DFT results

At the r2SCAN+rVV10 level, F-43m AlSb(110)/F-43m CdSe(110), lattice match 2 shows an ideal work of separation of 0.60 J m-2, a shortest interfacial contact distance of 2.43 Å and an interface dipole of -0.04 eV.
At the r2SCAN+rVV10 with HSE06 band edges level, the P4₂/mnm IrO₂(110)/P4/nmm ThOS(001) contact (remark: this method failed a lab check: a barrier's change between two metals on one substrate) shows a Schottky barrier height for electrons of 0.83 eV and a Schottky barrier height for holes of 1.01 eV.
According to r2SCAN+rVV10, F-43m YNiSb(110)/Pnnm RuSb₂(110) has a work of separation W_sep of 1.81 J m-2, a shortest interfacial contact distance of 2.51 Å and an interface dipole of -0.75 eV.
According to r2SCAN with hybrid band edges, the a-Sr₀.₇Ga₀.₃O₁.₁₅/Ge interface (remark: a learned potential made the glass; this method failed its lab check) has a CBO (Sr₀.₇Ga₀.₃O₁.₁₅ relative to Ge) of 1.723 eV and a VBO (barrier for holes) of 2.655 eV.
According to r2SCAN with HSE06 band edges, the Ir₃Sb–a-HfO₂ interface (remark: a learned potential made the glass; doubtful) has a Schottky barrier height for holes of 3.088 eV.
According to r2SCAN+rVV10, Pm-3m ScAl₃(100)/Im-3m Ra(100) has a work of separation W_sep of 1.02 J m-2, a shortest interfacial contact distance of 3.24 Å and a contact potential of 2.14 eV.
At the HSE06+SOC level, the interface of AlAsSb (Sb content 56.25%) with InAlAs (In content 81.25%), coherently strained to (110)-oriented InP shows a CBO (In₀.₈₁₂₅Al₀.₁₈₇₅As relative to AlAs₀.₄₃₇₅Sb₀.₅₆₂₅) of -0.679 eV, a VBO (AlAs₀.₄₃₇₅Sb₀.₅₆₂₅ relative to In₀.₈₁₂₅Al₀.₁₈₇₅As) of 0.053 eV, a computed bandgap of AlAs₀.₄₃₇₅Sb₀.₅₆₂₅ of 1.399 eV and a computed bandgap of In₀.₈₁₂₅Al₀.₁₈₇₅As of 0.773 eV.
At the r2SCAN+rVV10 with HSE06 band edges level, I-42m Cu2CdSiTe4(110) on R3m CsGeI3(11-20) shows a VBO (Cu₂CdSiTe₄ relative to CsGeI₃) of -0.18 eV and a CBO (Cu₂CdSiTe₄ relative to CsGeI₃) of -0.10 eV.
According to r2SCAN with hybrid band edges, the a-Zr₀.₉Hf₀.₁O₂/4H-SiC interface (remark: a learned potential made the glass; this method failed a lab check: barrier for electrons) has a CBO (Zr₀.₉Hf₀.₁O₂ relative to 4H-SiC) of 0.407 eV.
At the r2SCAN+rVV10 with HSE06 band edges level, Pnma GeS(001) deposited on Fm-3m K₂O(110) shows a VBO (GeS relative to K₂O) of 0.24 eV and a CBO (GeS relative to K₂O) of -1.28 eV.
According to HSE06+SOC, the interface of AlGaSb (Al content 43.75%) with AlAsSb (Sb content 81.25%), coherently strained to (001)-oriented InAs has a CBO (AlAs₀.₁₈₇₅Sb₀.₈₁₂₅ relative to Al₀.₄₃₇₅Ga₀.₅₆₂₅Sb) of -0.026 eV, a VBO (Al₀.₄₃₇₅Ga₀.₅₆₂₅Sb relative to AlAs₀.₁₈₇₅Sb₀.₈₁₂₅) of 0.385 eV, a computed bandgap of Al₀.₄₃₇₅Ga₀.₅₆₂₅Sb of 1.113 eV and a computed bandgap of AlAs₀.₁₈₇₅Sb₀.₈₁₂₅ of 1.472 eV.
At the r2SCAN+rVV10 level, F-43m AlAs(110)/I-42d ZnGeAs₂(110), lattice match 4 shows an ideal work of separation of 0.98 J m-2, a shortest interfacial contact distance of 2.38 Å and an interface dipole of -0.08 eV.
At the a dielectric-dependent hybrid+SOC level, the interface of β-AlGaO₃ with β-Ga₂O₃, coherently strained to (−201)-oriented β-AlGaO₃ (remark: this method failed a lab check: barrier for holes) shows a VBO (β-AlGaO₃ relative to β-Ga₂O₃) of -0.221 eV.
According to r2SCAN+rVV10, Fm-3m Rh₂P(110)/I-42d MgGeP₂(110) (remark: this method failed a lab check: work of separation) has a work of separation W_sep of 2.36 J m-2.
At the r2SCAN+rVV10 with HSE06 band edges level, the P6₃/mmc AuSn(10-11)/F-43m ZnTe(100) contact (remark: this method failed a lab check: a barrier's change between two metals on one substrate) shows a Schottky barrier height for electrons of 1.47 eV and a Schottky barrier height for holes of 0.57 eV.
At the r2SCAN+rVV10 with HSE06 band edges level, P2/c LuTaO₄(010) deposited on I-42d SiO₂(110) shows a VBO (LuTaO₄ relative to SiO₂) of 0.53 eV and a CBO (LuTaO₄ relative to SiO₂) of -1.59 eV.